DFT results

When the conversion of Ir(acac)(CO)2* to co-adsorbed Ir(CO)2* and acac* on Ir(211) covered beforehand with 7.7 NH per nm² (1.82 nm² cell, acac: acetylacetonate) is calculated with r2SCAN+rVV10//rev-vdW-DF2 (remark: the same calculation in rev-vdW-DF2 missed its lab check on clean surfaces' barriers), the energy of the transition state relative to the gas-phase reactant is -2.50 eV and the energy of the transition state less that on the clean surface, both relative to the gas is 2.49 eV.

When S_O-Mg_Hf in m-hafnium oxide (most favourable atomic arrangement for each defect charge) is calculated with HSE06 (remark: its two charges lie on unlike sites or axes; a charge isn't stable at this strain; not checked against measurements), the transition level above the valence band top at -1% strain under uniaxial stress along [100] (+2/0) is 2.602 eV.

When antipolar orthorhombic (Pbca) Hf0.5Zr0.5O2 with Zn on 3.12% of the cation sites and compensating vacancies on 1.56% of the O sites (clamped to the polar phase's (001) plane at +2% biaxial strain, in its own lowest orientation, one quasi-random Zr16Hf15ZnO63 cell) is calculated with r2SCAN+rVV10, the volume per cation site is 33.92 Å³ and the mean in-plane stress (positive if tensile) is 6.8 GPa.

When the reaction Ga-O + CH3OH → Ga-OCH3 + H-O of one molecule with one Ga-O bond in InGaZnO4 glass (one 1.91 Å Ga–O bond chosen for a low transition state, attacked Ga bonded to 5 O, leaving O bonded to 2 Ga and 1 In at 104° and 105° to the bond, in the product) is calculated with r2SCAN+rVV10 (remark: a learned potential made the glass; other bonds change too), the distance from the attacked Ga to the leaving O is 2.64 Å, the distance from the attacked Ga to the molecule's O is 2.10 Å, the distance from the molecule's O to the transferred H is 1.52 Å and the distance from the leaving O to the transferred H is 1.00 Å.

When the elementary step Hf(NH3)Br3* → Hf(NH2)Br3* + H* at the Hf/N-terminated (100) surface of HfN is calculated with harmonic transition-state theory on optB88-vdW//rev-vdW-DF2 (remark: the same calculation in rev-vdW-DF2 missed its lab check on barriers; the barrier may be too low, as DFT didn't follow the whole path), the log10 of the forward rate constant in s⁻¹ (200 °C) is 10.6, the log10 of the forward rate constant in s⁻¹ (300 °C) is 10.9, the log10 of the forward rate constant in s⁻¹ (400 °C) is 11.1 and the log10 of the backward rate constant in s⁻¹ (300 °C, per site at unit coverages) is -5.3.

When La on Al's site next to a vacancy of O in alpha-Al2O3 (space group R-3c) (net spin 0 μB at charge +2 and 1 μB at charge +1, in a metastable form at charge +2) is calculated with HSE06, the mass-weighted displacement ΔQ between the charge states (+2/+1) is 2.33 amu^½ Å and the largest displacement of an atom between the charge states (+2/+1) is 0.19 Å.

We ran r²SCAN on a Ga atom (bonded to 4 O; 3.49 Å from the defect) at an O vacancy (charge 0; the missing O was bonded to 3 Ga; nearest metals Ga at 1.4 Å, Ga at 1.9 Å, Ga at 2.7 Å, Zn at 3.2 Å and Ga at 3.5 Å) in amorphous Ga-Zn oxide (Ga:Zn = 2:1) (remark: not checked against measurements; a learned potential made the glass; with the core hole its sign may differ) and found that its initial-state Ga 1s binding-energy shift (relative to its element's mean in the defect-free film) is 0.27 eV and its initial-state Ga 1s binding-energy shift (relative to the same atom without the defect) is 0.14 eV.

When an O atom (in C2H3O2; bonded to C, and to Zn of the surface) of reacted acetic acid (split into C2H3O2 (on Zn) and H (on O)) on hydroxylated wurtzite ZnO(10-10) with 3.0 terminal OH, 3.0 bridging OH and 3.0 H2O per nm² (adsorbate coverage of 0.75 per nm²) is calculated with r2SCAN+rVV10 (remark: other products may be lower), the bond length O-C is 1.27 Å, the bond length O-Zn (to the surface) is 2.20 Å and the height above the adsorbate-free surface's top heavy atom is 0.1 Å.

When the etch step HCl(g) → Cl (on 3 Au) + H (on 1 Au) (HCl breaking its H-Cl bond) on (111)-oriented gold with a clean surface (simulation cell with a 1.16 nm² cross-section parallel to the surface) is calculated with r2SCAN+rVV10 (remark: not checked against measurements), the adsorption energy before reaction (negative if bound) is -0.26 eV and the reaction energy (from the separated reactants to the product) is -0.09 eV.

When Ga_As-B_Ga in zinc blende gallium arsenide (charge +1, spin 1/2, about Cs symmetry, nucleus: As with 1 B at 2.14 Å and 3 Ga at 2.47 to 2.49 Å, 3.47 Å from the atom with the most spin, mean of 2 alike) is calculated with HSE06 (remark: probably depends on the cell's size; the isotropic part lacks core polarization; in a test radical the isotropic part was over 25% off the all-electron value), the principal ⁷⁵As hyperfine value (smallest in size) is 13.7 MHz, the principal ⁷⁵As hyperfine value (middle in size) is 14.0 MHz and the principal ⁷⁵As hyperfine value (largest in size) is 26.2 MHz.

We ran r2SCAN molecular dynamics on the recoil ejection of Ga from the surface of GaN(0001), with three F for every four top Ga atoms (kick along the outward normal to the Ga atom, which has 3 Ga-N and 2 Ga-F bonds to the surface and lies 1.78 Å below the highest atom, 1.05 nm² cell at 0 K, one trajectory after a recoil of 15.05 eV) and found that its kinetic energy of the Ga along the normal (at 71.83 fs) is 6.16 eV, its kinetic energy of the Ga along the normal (at 82.99 fs) is 5.32 eV, its kinetic energy of the Ga along the normal (at 97.5 fs) is 4.38 eV, its kinetic energy of the Ga along the normal (at 113.29 fs) is 3.79 eV and its kinetic energy of the Ga along the normal (at 126.86 fs) is 3.58 eV.

When oxygen-vacancy–fluorine complex near the interface of an amorphous La2O3 film on amorphous SiO2 (at a depth of 1.8 Å in amorphous La2O3 from interface 1) is calculated with HISS (remark: one site in one model; a metastable level in HSE06; the glass itself may hold the carrier; includes a wider rearrangement of the stack; the same calculation in HSE06 missed its lab check), the transition level above valence band of amorphous La2O3 (+1/0) is 4.86 eV.

We ran r2SCAN with half a core hole on an O atom (neighbours Ga at 1.83 Å (which has 4 O), Ga at 1.87 Å (5 O), In at 2.16 Å (6 O)) in a-In-Ga-O (cation ratio In:Ga = 1:2) (defect-free, melt-quenched sample 5, broadened by 1 eV, energy scale aligned to the experimental peak of ZnO) (remark: not checked against measurements; a learned potential made the glass) and found that its peak cross-section of the O K-edge absorption (1st of 3 peaks) is 1.12 Mb, its peak cross-section of the O K-edge absorption (2nd of 3 peaks) is 1.13 Mb and its peak cross-section of the O K-edge absorption (3rd of 3 peaks) is 0.89 Mb.

When a Zn atom (bonded to 5 O at 1.98 to 2.35 Å) in amorphous In-Ga-Zn oxide (In:Ga:Zn = 1:3:6) (defect-free, quenched sample 5) is calculated with HSE06 on r2SCAN geometries (remark: such values missed their lab check; a learned potential made the glass), the quadrupole coupling C_Q of ⁶⁷Zn is 32.4 MHz.

When an H atom (neighbours Ga at 1.54 Å (which has 3 O); nearest O at 2.46 and 2.55 Å) at an O vacancy holding one H (charge +1; as H on metal; the missing O was bonded to 3 Ga; nearest metals Ga at 1.8 Å, Ga at 2.1 Å, Ga at 2.4 Å, Ga at 3.2 Å and Ga at 3.5 Å) in Ga2O3 in the amorphous phase is calculated with r²SCAN (remark: such values missed their lab check, which had only other elements; a learned potential made the glass), the quadrupole coupling C_Q of ²H is 0.080 MHz and the field-gradient asymmetry η is 0.03.

When Al(Me-amd)(CH3)2* → Al(Me-amd)(CH3)* + CH3* on the Al/Ru-terminated RuAl(110) surface (Me-amd: N,N'-dimethylacetamidinate) is calculated with harmonic transition-state theory on optB88-vdW//rev-vdW-DF2 (remark: the same calculation in rev-vdW-DF2 missed its lab check on barriers), the log10 of the forward rate constant in s⁻¹ (200 °C) is 11.1, the log10 of the forward rate constant in s⁻¹ (300 °C) is 11.4, the log10 of the forward rate constant in s⁻¹ (400 °C) is 11.6, the log10 of the backward rate constant in s⁻¹ (300 °C, per site at unit coverages) is 7.1 and the log10 of the reaction probability per collision from the gas (300 °C) is 0.0.